Calculated properties

[HSE06 on r²SCAN+rVV10 geometries] a free-standing (0001) film of 4 cation layers cut from α (corundum, R-3c) Al2O3, indexed on a 4.8 × 4.8 × 13.0 Å cell, bare (remark: not checked against measurements; the k-mesh can miss a band edge): ionisation energy (mean of both faces) = 7.39 eV, electron affinity (mean of both faces) = 1.21 eV, calculated band gap (counting any surface states) = 6.18 eV
[PBEsol ΔSCF on HSE06 geometries] Al2O3 on Al0.25Ga0.75N(0001), O atom (bonded to 3 Al at 1.82 to 1.95 Å; 5.2 Å from the defect's centre; 3.3 Å into the amorphous Al2O3 from the interface at the Ga face (0001) of Al0.25Ga0.75N) at an O vacancy (charge +2; 4.8 Å into the amorphous Al2O3 from the interface at the Ga face (0001) of Al0.25Ga0.75N) in a stack (remark: atoms' shifts narrowly missed their lab check; one small model of the interface; the glass has partly ordered; includes a wider rearrangement of the stack): core-level O 1s binding-energy shift (relative to the same atom without the defect) = 1.15 eV, initial-state part of the O 1s shift (relative to the same atom without the defect) = 1.23 eV, final-state (screening) part of the O 1s shift (relative to the same atom without the defect) = -0.08 eV
[r²SCAN ΔSCF on r²SCAN+rVV10 geometries] amorphous InGaZnO4 with 6.9 OH per nm², surface Ga atom (bonded to 5 O; 4.4 Å below the adsorbate-free surface's top heavy atom) beside reacted SiMe3Cl (split into C3H9Si (on O) and Cl (on In)), coverage 0.86 per nm² (remark: its lab check passed, but had no case like this; one small patch, and a learned potential made the glass; the surface is metastable, as it has a lower form; other products may be lower): core-level Ga 2p3/2 binding-energy shift (relative to the substrate's own line) = 0.31 eV, initial-state part of the Ga 2p3/2 shift (relative to the substrate's own line) = 0.17 eV, final-state (screening) part of the Ga 2p3/2 shift (relative to the substrate's own line) = 0.14 eV
[HISS + transition-state theory with a kT/h prefactor] Si-centred dangling bond with mixed Si₂O back-bonding near SiO2 on Si-strained Si0.75Ge0.25(001), 0.7 Å into the Si0.75Ge0.25 from interface 2, total charge 0, reaction: Si• + HF → Si-F + H (remark: one path at one site in one model; the released atom ends up bonded, not free; not checked against measurements): log10 of the zero-point-corrected forward rate per second (at 125 °C) = 2.0, log10 of the zero-point-corrected forward rate per second (at 400 °C) = 6.7, log10 of the zero-point-corrected reverse rate per second (at 125 °C) = -8.7, log10 of the zero-point-corrected reverse rate per second (at 400 °C) = 0.4